According to DFT-r2SCAN, TiBaF6 in R-3m, #166 (+1.2% uniaxial strain along [11-20]) has a wavenumber of the lowest-lying optical phonon at the Brillouin zone centre (negative if imaginary) of -31.68 cm⁻¹, a mean high-frequency relative permittivity of 2.520 and a zero-frequency electronic refractive index (directional average) of 1.588. At the DFT-r2SCAN level, Mg2CaP2 in P-3m1, #164 shows a wavenumber of the lowest-lying optical phonon at the Brillouin zone centre (negative if imaginary) of 169.1 cm⁻¹, an isotropic average of the lattice thermal conductivity tensor at 300 K of 8.708 W m⁻¹ K⁻¹, a phonon thermal conductivity κph in the plane normal to c at 300 K of 9.097 W m⁻¹ K⁻¹, a c-axis lattice thermal conductivity at 300 K of 7.930 W m⁻¹ K⁻¹ and a direction-averaged lattice contribution to the thermal conductivity at 300 K with every element isotopically pure of 8.963 W m⁻¹ K⁻¹. According to DFT-r2SCAN, NaHg2AlS4 in I-42m has a wavenumber of the lowest-lying optical phonon at the Brillouin zone centre (negative if imaginary) of 16.56 cm⁻¹. At the PET-OMat-S (machine-learned potential) level, Hf2TiN in Immm shows a wavenumber of the lowest-lying optical phonon at the Brillouin zone centre (negative if imaginary) of 118.3 cm⁻¹. At the rVV10 level, CoFBr in P21/m, #11 shows a wavenumber of the lowest-lying optical phonon at the Brillouin zone centre (negative if imaginary) of 86.08 cm⁻¹. At the r²SCAN+rVV10 level, Mo3S4Se2 in P3m1, #156 (on the lattice of Zr3S4Se2) shows a wavenumber of the lowest-lying optical phonon at the Brillouin zone centre (negative if imaginary) of 13.31 cm⁻¹. At the DFT-HSE06 level, NiHf2Si2 in Immm, #71 shows a wavenumber of the lowest-lying optical phonon at the Brillouin zone centre (negative if imaginary) of 134.4 cm⁻¹. At the PET-OMat-S (machine-learned potential) level, K2NaSb in F-43m shows a wavenumber of the lowest-lying optical phonon at the Brillouin zone centre (negative if imaginary) of 69.37 cm⁻¹. According to DFT-PBEsol, AuLa3N3 in P4/mmm, #123 has a wavenumber of the lowest-lying optical phonon at the Brillouin zone centre (negative if imaginary) of 81.54 cm⁻¹, an e-ph resistivity at 300 K (I ∥ ab) of 19.66 μΩ cm, a ρc (phonon-limited, 300 K) of 48.76 μΩ cm, a λep of 0.211 and an electronic mean free path ℓ at 300 K of 11.22 nm. At the DFT-r2SCAN level, Sc2O2S in C2/c shows a wavenumber of the lowest-lying optical phonon at the Brillouin zone centre (negative if imaginary) of 104.0 cm⁻¹, a mean high-frequency relative permittivity of 5.932 and a zero-frequency electronic refractive index (directional average) of 2.436. According to rVV10, ordered HfS2Br1.5Cl0.5 in P1, #1 has a wavenumber of the lowest-lying optical phonon at the Brillouin zone centre (negative if imaginary) of 69.67 cm⁻¹. According to DFT-HSE06, ordered In0.75Ga0.25As0.75Sb0.25 in Pmm2, #25 has a wavenumber of the lowest-lying optical phonon at the Brillouin zone centre (negative if imaginary) of 44.57 cm⁻¹. According to DFT (LDA), Zr3Te2Se in R32 has a wavenumber of the lowest-lying optical phonon at the Brillouin zone centre (negative if imaginary) of 114.1 cm⁻¹. At the DFT-PBEsol level, ordered Ta0.5Nb0.5P in Pmm2, #25 (+1.5% biaxial strain in the (010) plane, other dimensions held) shows a wavenumber of the lowest-lying optical phonon at the Brillouin zone centre (negative if imaginary) of 81.60 cm⁻¹. At the r²SCAN+rVV10 level, ZrW2S2Se4 in P-3m1 shows a wavenumber of the lowest-lying optical phonon at the Brillouin zone centre (negative if imaginary) of 22.69 cm⁻¹. According to PET-OMAD-S (machine-learned potential), ZnHg5S2Te4 in P3m1, #156 has a wavenumber of the lowest-lying optical phonon at the Brillouin zone centre (negative if imaginary) of 11.88 cm⁻¹.